Calculated properties

When a (001)-oriented surface of tetragonal PdNiGe in P4/nmm, tetragonal (film 12.6 angstroms in thickness) is calculated with MACE-MPA-0 (machine-learned potential), the γ_surf is 1.19 J m-2.
When a (100)-oriented surface of monoclinic Sc5AlN6 in C2/m, monoclinic (film 13.4 angstroms in thickness) is calculated with GGA-PBE, the valence band maximum below the vacuum level is 3.33 eV.
When a sheet of Sn2ZnO3 is calculated with HSE, the EA is 2.54 eV.
When the (100) surface of TiPdSi2 in Pmn21 (7.8 Å film) is calculated with PET-OMat-S (machine-learned potential), the γ_surf is 1.16 J m-2.
When a (010)-oriented surface of monoclinic barium diselenide in C2/c, monoclinic (film 9.6 angstroms in thickness) is calculated with r²SCAN, the theoretical minimum vertical band gap is 1.231 eV.
We ran GGA-PBE on a neutral germanium-site vacancy (VGe) in a sheet of GeBi2Te4 (+1% in-plane biaxial strain, 28-atom supercell) (remark: doubtful) and found that its E_vac − EF is 5.19 eV.
When a (11-20)-oriented surface of rhombohedral ordered MnS0.5Te0.5 in R3m, rhombohedral (film 4.2 angstroms in thickness) is calculated with GGA-PBE, the valence band maximum below the vacuum level is 4.48 eV.
We ran GGA-PBEsol on a (11-20)-oriented surface of trigonal Cu2InAlO4 in P-3m1, trigonal (film 6.1 angstroms in thickness) and found that its valence band maximum below the vacuum level is 4.72 eV.
We ran rev-vdW-DF2 on monoclinic Ge2Sb4Se3Te5 in Cm, monoclinic and found that its harmonic average of the effective mass of holes over crystal directions is 0.141 mₑ.
We ran revPBE on a neutral tantalum-site vacancy (VTa) in ferroelectric lithium tantalate (periodic cell with 40 atoms) and found that its net spin magnetisation per cell is 5 μB and its max. atomic spin moment ms is 1.005 μB.
When tetragonal NiAg3In8 in P422, tetragonal is calculated with GGA-PBEsol, the N(E) within ~0.4 eV of EF is 0.417 states/eV per atom.
We ran r2SCAN+SOC on orthorhombic SnPbGeSi in Pmm2, orthorhombic (remark: doubtful: it includes the strain energy of another functional's geometry) and found that its excess enthalpy over a mechanical mixture of Pmm2 Sn2GeSi and Pmm2 Pb2GeSi is 20.25 meV per atom.
We ran GGA-PBEsol on a (111)-oriented surface of L12 AuPd3 (film 11.3 angstroms in thickness) and found that its E_vac − EF is 5.43 eV.
When rhombohedral V2CSi in R-3m, rhombohedral is calculated with GGA-PBE, the N(E) within ~0.4 eV of EF is 0.911 states/eV per atom.
We ran r2SCAN+rVV10 on ruthenium replacing tantalum (RuTa) in cubic K2TaNbO6 in Fm-3m, cubic (1 in every 4 substituted) (remark: doubtful) and found that its theoretical largest eigenvalue gap in the neighborhood of the Fermi level is 0.873 eV. Experiment gives undoped KTa0.5Nb0.5O3 (alloy) a band gap of 3.6 eV.
When trigonal MgCdZn2S4 in P3m1, trigonal is calculated with GGA-PBEsol, the lattice parameter along the a axis is 3.908 angstrom, the unit-cell edge length c is 12.90 angstrom, the density ρ is 3.850 g/cm3, the avg. NN distance rNN is 2.373 angstrom and the minimum distance between any two atoms is 2.318 angstrom.
We ran AM05 on C substituting for N in Zr2AlN in P63/mmc (1 in 8) (remark: doubtful: it includes the strain energy of another functional's geometry) and found that its substitution energy E_sub is 1.61 eV.
We ran r2SCAN+D3(BJ) on monoclinic ordered GeSe0.5S1.5 in C2, monoclinic and found that its electron effective mass is 0.69 mₑ.
When gallium replacing silicon (GaSi) (site 1 of 2) in tetragonal ordered Ge0.25Si0.75O2 in P-4, tetragonal (1 in every 6 substituted) is calculated with GGA-PBEsol, the theoretical largest eigenvalue gap in the neighborhood of the Fermi level is 4.240 eV and the theoretical energy gap between occupied and unoccupied states is 0.231 eV.
When an ultrathin sheet of TiMoTe4 is calculated with DFT-LDA (remark: doubtful), the E_vac − EF is 5.24 eV.
When orthorhombic CdScInSe4 in P222, orthorhombic is calculated with DFT-LDA, the electron effective mass is 0.23 mₑ.
When an ultrathin sheet of rhombohedral antimony triiodide in R-3, rhombohedral (2 ML) is calculated with PET-OMat-S+D3(BJ) (machine-learned potential), the energy of cleavage is 0.22 J m-2.
When trigonal In3Sb2As in P3m1, trigonal is calculated with PET-OMAD-S+D3(BJ) (machine-learned potential), the atomic volume is 31.3 A^3/atom.
When a (100)-oriented surface of tetragonal MgMnGe in P4/nmm, tetragonal (film 5.8 angstroms in thickness) is calculated with vdW-DF-C09, the theoretical bandgap energy is 0.00 eV.